Simulation summary

compound	symmetry	system	functional	remark	diagonal component of the isotropic elastic dipole tensor, P11 = P22 = P33 (charge state +1, EF at VBM, positive for lattice expansion) [eV]
diamond cubic Si	Fd-3m	interstitial Ag, in the lowest form on its migration path	r²SCAN	this method missed its lab check	8.6